formula	system	functional	remark	interatomic distance from the attacked Si center to the leaving-group N [Å]	Si–Cl distance (attacked atom to the molecule's Cl) [Å]	distance of the transferred hydrogen atom from the molecule's chlorine atom [Å]	internuclear distance r from the migrating H to the leaving-group N [Å]
amorphous Si2N2O	reaction Si-N + HCl → Si-Cl + H-N of one molecule with one Si-N bond, at one 1.73 Å bond picked for a low transition state, with the attacked Si bonded to 1 O and 3 N, and the leaving N to 3 Si at angles of 93° and 156° to the bond, with the molecule beside it, before it reacts	r2SCAN+rVV10	a learned potential made the glass	1.74	3.48	1.31	3.30